Calculated properties

Crystal  Space group  Case  Theory  Average nearest-neighbour interatomic distance [Å]  Mean Sc-site bond distance (CN = 4) [Å]
Cu4Sc4Se7S  Imm2  on the lattice of Cu4In4Se7S  r2SCAN  2.441  2.571